First-principles data

Crystal	Symmetry	System	Method	Remark	Result
zircon-type HfSiO₄	-	scandium-for-hafnium substitution, charge +1, spin 1, about C1 symmetry, nucleus: O with 1 Si at 1.71 Å, 1 Sc at 2.29 Å and 1 Hf at 2.40 Å, with the most spin	hybrid DFT (HSE06)	a lower, rearranged state exists	net p spin on the atom (in its PAW sphere) 0.639 electrons
m-HfO₂	-	oxygen divacancy, on the O site with 4 Hf neighbours at a mean 2.20 Å and the O site with 4 Hf neighbours at a mean 2.20 Å, net spin 1 μB at charge -1 and 0 μB at charge -2	HISS	the spin is unsure; such values missed their lab check	vertical photoionization energy (electron release from charge -2) 1.18 eV
C on O's site with added H near the interface of amorphous SiO₂ on amorphous InGaZnO₄ (model 2)	-	3.7 Å into the amorphous InGaZnO4 from interface 1	hybrid DFT (HSE06)	one site in one model; this method missed its lab check	isotropic C-13 hyperfine coupling of the atom with the most spin (charge state 0) 63.3 MHz
amorphous Ga-Zn oxide (Ga:Zn = 5:1)	-	Ga atom (bonded to 4 O at 1.84 to 1.89 Å), defect-free, quenched sample 6	DFT (r2SCAN)	such values missed their lab check; a learned potential made the glass	quadrupole coupling C_Q of ⁷¹Ga 16.2 MHz; field-gradient asymmetry η 0.47
cleavage of CH₃CH(CH₃)NC(CH₂)NC(CH₂)CH₃* into CH₃C(CH₂)NC(CH₂)NC(CH₃)CH₃* and H* on Al/Cu-terminated η2-CuAl(001) (setting with b shortest and a longest)	-	-	RPBE//rev-vdW-DF2	-	activation barrier from the adsorbed reactant 1.40 eV
rutile GeO₂	-	Crᵢ migration, path: the lowest for long-range travel along one line, charge +3	DFT (r2SCAN)	a rival form or path lies close; the supercell may bias an open shell's anisotropy; not checked against measurements	slope of the migration barrier with tensile biaxial strain in the (001) plane 121 meV/%; slope of the migration barrier with tensile strain under uniaxial stress along [100] (minimum over orientations) -103 meV/%; slope of the migration barrier with tensile strain under uniaxial stress along [100] (maximum over orientations) 167 meV/%
a-TiSi₂O₆	-	reaction Ti-O + NH3 → Ti-NH2 + H-O of one molecule with one Ti-O bond, at one 1.79 Å bond picked as typical, with the attacked Ti bonded to 4 O, and the leaving O to 1 Si and 1 Ti at an angle of 129° to the bond	rev-vdW-DF2 on r2SCAN+rVV10 geometries	not checked against measurements; a learned potential made the glass; other bonds change too; the search is unsure in glasses with a metal	energy of the molecule beside the bond before it reacts (relative to the free gas and the empty glass) -0.99 eV
Ge(100)-(2×1):SH,H with one SH and one H per dimer and the SH groups aligned along one side of the row	-	reaction S-H* + Si2Cl6 → S-Si(SiCl3)Cl2* + HCl (first ligand exchange; SiCl3 = trichlorosilyl), 1.28 nm² cell	transition-state theory on r2SCAN+rVV10	this method missed its lab check on barriers	log10 of the rate constant of crossing the barrier in s⁻¹ (from the adsorbed state, 300 °C) 4.0; log10 of the rate constant of crossing the barrier in s⁻¹ (from the adsorbed state, 400 °C) 5.2
dissociation of adsorbed SiH₂Cl₂ into adsorbed SiH₂Cl and Cl on CH₂CHCH₂-precovered Co/Si-terminated CoSi(100) (3.4 CH₂CHCH₂/nm²)	-	1.17 nm² cell	harmonic transition-state theory on r2SCAN+rVV10//rev-vdW-DF2	the same calculation in rev-vdW-DF2 missed its lab check on clean surfaces' barriers; the saddle has no imaginary mode on a rigid slab; the layer rearranges into a higher form than its reference, and a lower one may exist; the slab's lower magnetic state isn't used	log10 of the reaction probability per collision from the gas (300 °C, if the layer doesn't block it) 0.0
zinc-blende AlP	F-43m	iron-for-aluminum substitution, neutral, 5 unpaired electrons	PBEsol (partly with r2SCAN force constants) + T-matrix and Boltzmann transport	the same calculation in r2SCAN missed its lab check; leaves out scattering by the defect's spin or reorientation	threshold defect concentration (lowering the lattice thermal conductivity at 300 K by 10%) 1.5e+19 cm⁻³; threshold defect concentration (lowering the lattice thermal conductivity at 300 K by 50%) 2.4e+20 cm⁻³
ZrSiO₄	I4₁/amd	Auᵢ migration, path: the lowest for long-range travel along one line, charge -1	DFT (r2SCAN)	a rival form or path lies close; not checked against measurements	lowest principal value of the saddle's elastic dipole less the ground state's orientation average (positive if it expands the crystal) -2.7 eV; middle principal value of the saddle's elastic dipole less the ground state's orientation average (positive if it expands the crystal) -0.7 eV; highest principal value of the saddle's elastic dipole less the ground state's orientation average (positive if it expands the crystal) 8.8 eV
polar orthorhombic (Pca21) ZrO2 with Ge on 3.12% of the cation sites and Sn on 3.12% of the cation sites	-	stress-free, one quasi-random Zr30GeSnO64 cell, single domain, axis 1 the long one and 3 along the polarization as counted from fluorite	DFT (LDA)	not checked against measurements	piezoelectric constant e33 -1.98 C/m²; piezoelectric constant e31 -1.72 C/m²; piezoelectric constant e32 -1.92 C/m²; piezoelectric constant e15 -0.25 C/m²; piezoelectric constant e24 0.82 C/m²